First-principles data

With r2SCAN, we obtain for PbHgCuAgTe4 (I-4) an enthalpy of formation of -0.15 eV per atom.
Calculations on SnIn2AgSr (I4mm) with r2SCAN yield an enthalpy of formation of -0.43 eV per atom.